Calculated properties

r2SCAN+rVV10 run on free-standing (110) slab of monoclinic (P21/c) Hf0.5Zr0.5O2 with 8 cation layers, alternating Hf and Zr planes, 3 NH3 adsorbed per 38 Å² cell on each surface (remark: the same calculation in HSE06 missed its lab check; some molecules are loosely bound and turn easily; sensitive to the arrangement of H; the k-mesh can miss a band edge) finished: ionisation energy from the bulk band edge (face with the higher vacuum level) = 5.54 eV, E_vac − E_VBM(bulk) on the side with the lower vacuum level = 5.49 eV